compound & symmetry & theory & remark & E − E(F$\bar{4}$3m ordering) [meV per atom] \\
\hline
MgZrRuRh & P4/nmm & r²SCAN & doubtful & 8.208 \\
ErPtSb & P4$_{2}$/mmc & rMS-RPBEl & doubtful: it includes the strain energy of another functional's geometry & 347.6 \\
TaNbWMo & P4$_{2}$22 & LDA & doubtful: it includes the strain energy of another functional's geometry & -2.007 \\
TaCoSi & P4/nmm & RPA@r2SCAN & - & 541.5 \\
LiZrCoPb & P4$_{2}$/mmc & BEEF-vdW & doubtful: it includes the strain energy of another functional's geometry & 150.9 \\
TaTcIrAl & P4/nmm & GGA-PBEsol & - & 14.66 \\
NiAuCuIn & P4$_{2}$/mmc & r2SCAN-L & doubtful: it includes the strain energy of another functional's geometry & -4.169 \\
TaRuCoGa & P$\bar{4}$2m & HSE & doubtful: it includes the strain energy of another functional's geometry & -20.54 \\